{"compound": "Si (110)–Ti5Ge3 interface", "method": "r2SCAN with HSE06 band edges", "Φ_Bn [eV]": 0.314, "Φ_Bp [eV]": 0.805}
{"compound": "NiGe (001) on Tl (10-11), lattice match 3", "method": "r2SCAN+rVV10", "work of separation per unit area [J/m^2]": 1.50, "shortest interatomic distance across the interface [angstrom]": 2.67, "work function of the film minus that of the substrate [eV]": 0.988}
{"compound": "interface of GaN with In0.25Al0.125Ga0.625N, (0001) orientation, at the in-plane lattice constant of GaN", "method": "HSE06 + spin-orbit coupling", "conduction band offset (second layer relative to the first layer) [eV]": -0.527, "calculated bandgap of the first layer [eV]": 3.22, "calculated bandgap of the second layer [eV]": 2.45}
{"compound": "ThO2 (111) on BaSe (100)", "method": "r2SCAN+rVV10 with HSE06 band edges", "valence band offset (film relative to the substrate) [eV]": -2.10, "conduction band offset (film relative to the substrate) [eV]": 1.27}
{"compound": "monolayer GaGeTe stacked on monolayer MoSi2N4", "method": "HSE06 with r2SCAN's spin-orbit shift", "calculated bandgap of the bottom layer [eV]": 2.40, "calculated bandgap of the top layer [eV]": 1.58}
{"compound": "Pb3O4 (100) on MgMoO4 (010)", "method": "r2SCAN+rVV10 with HSE06 band edges", "valence band offset (film relative to the substrate) [eV]": 1.36, "conduction band offset (film relative to the substrate) [eV]": -2.02}
{"compound": "Pnma CaSc2O4(100) on P42/nmc ZrO2(101)", "method": "r2SCAN+rVV10 with HSE06 band edges", "valence band offset (film relative to the substrate) [eV]": 1.32, "conduction band offset (film relative to the substrate) [eV]": 0.825}
{"compound": "two-layer ZrTeSe4", "method": "r2SCAN+rVV10", "normal stiffness K_n [GPa/nm]": 50.3, "shear stiffness [GPa/nm]": 14.5, "vertical separation Δz from the lower layer's top atom to the upper layer's bottom atom [angstrom]": 2.99}
{"compound": "NbIr (101) on Cu (110), lattice match 4", "method": "r2SCAN+rVV10", "work of separation per unit area [J/m^2]": 3.69, "shortest interatomic distance across the interface [angstrom]": 2.47, "work function of the film minus that of the substrate [eV]": -0.112}
{"compound": "cubic HfO2 (110) on Mg3P2 (110)", "method": "r2SCAN+rVV10", "work of separation per unit area [J/m^2]": 1.53, "shortest interatomic distance across the interface [angstrom]": 1.90, "interfacial dipole energy [eV]": -1.92}
{"compound": "interface of Ge0.875Si0.125 with Ge0.84375Si0.15625, (110) orientation, at the in-plane lattice constant of Ge", "method": "HSE06 + spin-orbit coupling", "conduction band offset (second layer relative to the first layer) [eV]": -0.00339, "valence band offset (first layer relative to the second layer) [eV]": 0.0212, "calculated bandgap of the first layer [eV]": 0.767, "calculated bandgap of the second layer [eV]": 0.785}
{"compound": "Re (0001) on AgScO2 (11-20), lattice match 4", "method": "r2SCAN+rVV10", "shortest interatomic distance across the interface [angstrom]": 2.03, "interfacial dipole energy [eV]": 1.66}